Simulation summary

ωB97M-V/C-PCM//B3LYP-D4 gives Si-O bond breaking by H2O, with assistance from H$_3$PO$_4$, in the water-solvated Si(OSiH$_3$)$_2$Cl-OSiH$_3$ cluster model of SiO$_2$ (3 further explicit waters, etchant at 1 mol/L, associative path) (remark: this method missed its lab check) a Gibbs free energy barrier at 25 °C (largest rise from the reactants or any preceding minimum) of 91.0 kJ/mol and a log10 k (Eyring, per bond, k in s⁻¹, 25 °C, 1 M etchant) of -3.1.
TASK on r²SCAN geometries predicts that c-Si (Fd-3m) at a substitutional C doping level of 2.3×10²⁰ cm⁻³ (atomic fraction 0.463%) (periodic array of neutral dopants, at the undoped r2SCAN lattice, no spin-orbit coupling) (remark: not checked against measurements) has a doping-induced valence band edge shift (aligned at the host cores) of -0.001 eV, a retained spectral weight at the valence band maximum (VBM) of 99 %, a proportion of the VBM wavefunction residing on C of 0.4 %, a doping-induced conduction band edge shift (aligned at the host cores) of 0.002 eV, a spectral weight retained by the conduction band edge of 98 % and a C character of the CBM of 0.5 %.
BEEF-vdW on rescaled rev-vdW-DF2 geometries predicts that the Cu(100) slab with a single Ga-for-Cu substitution at 3.6 Å depth (remark: the same calculation in rev-vdW-DF2 missed its lab check on pure metals) has a reaction energy of Ga-for-Cu substitution by GaH$_3$ gas, with 3/2 H$_2$(g) and solid Cu as by-products of -1.72 eV and an impurity segregation energy, E(this site) − E(same site type 5.4 Å deep) of 0.01 eV.
r2SCAN meta-GGA predicts that a single F-for-O substitution in an amorphous oxide with cation composition In:Ga:Zn = 1:3:2 (at an O site originally bonded to Ga at 1.86 Å, Ga at 1.87 Å, Ga at 2.19 Å, In at 2.30 Å, Fermi level at the conduction band minimum, against ½F2 and ½O2) (remark: a learned potential made the glass; not checked against measurements; one site in one model; the ion has left its site, so it's more like an interstitial near a neutral vacancy) has a formation energy of the defect in the -1 charge state of 0.26 eV.
ωB97M-V//ωB97X-D3(BJ) gives the gas-phase dissociative ionization e⁻ + Mo(NtBu)2(NH2)2 → Mo(NtBu)(NH2)2⁺ + NtBu + 2 e⁻ (remark: not checked against measurements) an E$_{th}$ (thermochemical, 0 K) of 10.86 eV.
HSE06 hybrid DFT predicts that amorphous In-Ga-Zn oxide (In:Ga:Zn = 2:1:1) (remark: a learned potential made the glass) has an In-projected weight of the lowest unoccupied molecular orbital (LUMO) of 30 %, a Ga-projected weight of the lowest unoccupied molecular orbital (LUMO) of 8 %, a Zn-projected weight of the lowest unoccupied molecular orbital (LUMO) of 10 % and an O-projected weight of the lowest unoccupied molecular orbital (LUMO) of 51 %.
r²SCAN+rVV10 predicts that a shorted capacitor of polar (Pca21) Hf0.5Zr0.5O2 (001) between Ni(110) electrodes (8 cation planes thick, ordered alloy, fcc Ni strained to fit the film, abrupt single-domain model, polarization counted from cubic fluorite) (remark: the same calculation in HSE06 missed its lab check) has an electron Schottky barrier height with polarization pointing away from the interface of 1.88 eV, an electron SBH at the interface on the head side of the polarization vector of 2.46 eV, a hole SBH at the interface on the tail side of the polarization vector of 2.74 eV and a p-type Schottky barrier with polarisation pointing towards the interface of 2.16 eV.
HSE06 on r²SCAN geometries predicts that an O atom (neighbours Ga at 1.91 Å (which has 4 O), Zn at 2.10 Å (4 O), In at 2.17 Å (4 O), Zn at 2.19 Å (4 O); 2.59 Å from the defect) at interstitial H (charge 0; as H on metal; nearest metals Zn at 1.8 Å, Zn at 2.7 Å, Ga at 3.0 Å, Ga at 3.3 Å and Ga at 3.3 Å) in InGaZnO$_4$ (amorphous) (remark: a learned potential made the glass; this form is never the stable one in HSE06) has an integrated s spin density within the atom's PAW sphere of 0.004 electrons and a p contribution to the atom's net spin in its projector augmented-wave (PAW) sphere of 0.052 electrons.